Calculated properties

formula, case, method, remark, initial-state Zn 1s binding-energy shift (relative to its element's mean in the defect-free film) [eV], initial-state Zn 1s binding-energy shift (relative to the same atom without the defect) [eV]
amorphous InGaZnO4 of low density (5.24 g/cm³), "Zn atom (neighbours O at 1.92, 1.95 and 2.34 Å; H at 1.64 Å; nearest metal Zn at 2.64 Å; 1.64 Å from the defect) at interstitial H (charge -1; as H on metal; nearest metals Zn at 1.6 Å, Zn at 1.8 Å, Zn at 3.3 Å, Ga at 3.4 Å and Ga at 3.7 Å)", r2SCAN meta-GGA, "not checked against measurements; a learned potential made the glass; usually not the lowest form at this charge; without the cell's charged background, about 0.2 eV higher per unit of positive charge; with the core hole its sign may differ", 0.57, 0.38